With rev-vdW-DF2//r²SCAN+rVV10, we obtain for CO on β-Si3N4(0001) with 6.0 Si-H and 6.0 NH per nm² (non-dissociative adsorption, θ = 0.67 nm⁻²) (remark: not checked against measurements) an adsorption energy (negative if bound) of -0.13 eV.
Calculations on aqueous etching of the Si–O linkage of the cluster Si(OH)3-OC(O)CH3, a model of deposited SiO2, by HF2⁻ anions (microsolvated by 3 extra waters, 1 mol/L etchant, associative route) with PBE0-D3(BJ)/SMD//B3LYP-D4 (remark: this method missed its lab check; the change with temperature is unreliable) yield a log10 of the Eyring rate per bond in s⁻¹ (80 °C, 1 mol/L of etchant) of 6.5.
With DFT (r2SCAN), we obtain for the C_O defect in ZnO (μ_tot(q = +4) = 0 μB, μ_tot(q = +3) = 1 μB) (remark: the same atoms are lower as another defect; one charge is never the lowest (negative U); an unsure charge correction; such barriers missed their lab check, and real ones can be far lower) a classical capture barrier from the configuration-coordinate curves (hole capture at charge +3) of 0.14 eV.
Calculations on a C atom (in C4H10GaO3; bonded to 2 H, C and Ga; C-C 1.51 Å, C-Ga 1.98 Å) of the adsorbed product of the step O-GaEt2* + O3 → O-GaEt(CH2CH2-OOOH)* (earlier: GaEt3 binds at O-H and loses Et as C2H6) on hydroxylated β-Ga2O3(010) (5.8 terminal OH/nm², 5.8 bridging OH/nm²) (at a coverage of 0.73/nm²) with PBEsol ΔSCF on r²SCAN+rVV10 geometries (remark: not checked against measurements; the product may have lower forms) yield a core-level C 1s binding-energy shift (relative to C bonded to 2 H, C and Ga in gaseous GaEt3) of -0.43 eV.
With PBEsol on r²SCAN+rVV10 geometries, we obtain for perovskite BaTiO3 with 2 Nd for Ba and 1 Ba vacancy in 8 formula units (lowest arrangement found, stress-free, space group P4mm, pseudocubic axes a ≤ b ≤ c) (remark: not checked against measurements) a mean Born effective charge of Ti along a of 7.02 e, a mean Born effective charge of Ti along b of 7.02 e, a mean Born effective charge of Ti along c of 5.91 e, a mean Born effective charge of O along a of -3.26 e, a mean Born effective charge of O along b of -3.26 e and a mean Born effective charge of O along c of -2.91 e.
With ωB97M-V/SMD//B3LYP-D4, we obtain for the intermediate in the aqueous cleavage of the Si-C bond of Si(OH)3-CH2Si(OH)3 (a cluster model of SiC or SiCO) by HF (3 further explicit waters, etchant at 1 mol/L, associative path; at this point: adduct) a Si-C Wiberg bond order (bond to the leaving group) of 0.71, an intrinsic atomic orbital charge on the central Si of 1.83 e, an intrinsic atomic orbital charge on the leaving C of -1.19 e and a Si-F Wiberg bond order (new bond) of 0.42.
With DFT (r2SCAN), we obtain for the Sn_In–V_O center in bixbyite In2O3 (at the In site with 6 O neighbors (average distance 2.19 Å), spin moment 0 μB in the +3 charge state and 1 μB in the +2 charge state) (remark: one charge is never the lowest (negative U); the pair isn't bound at some charges) a mass-weighted displacement ΔQ between the charge states (+3/+2) of 1.85 amu^½ Å and a largest displacement of an atom between the charge states (+3/+2) of 0.12 Å.
Calculations on the third transition state in the aqueous cleavage of the Si-O bond of Si(CH3)2(OH)-OSi(OH)3 (a cluster model of a low-k organosilicate) by H2PO4⁻ (3 further explicit waters, etchant at 1 mol/L, associative path; at this point: Si-O breaks and 2 H transfers) with B3LYP-D4/C-PCM yield a Si-O distance (bond to the leaving group) of 2.091 Å and a magnitude of the imaginary frequency of 579 cm-1.